DFT results

* W2SSe3 in P-3m1, P substituting for S, 25% P: PBE+D3(BJ) (remark: doubtful) total spin moment m$_{s}$ of the cell 0.178 μB, max. atomic spin moment m$_{s}$ 0.069 μB
* n = 2 Ruddlesden–Popper Sr$_{3}$Ti$_{2}$O$_{7}$, La substitutional on Sr (LaSr) (12-fold site), 1-in-6 replacement: LAK (remark: doubtful: the moment doesn't fit the electron count, so bands are partly filled on this k-mesh) total spin moment m$_{s}$ of the cell 0.750 μB, max. atomic spin moment m$_{s}$ 0.176 μB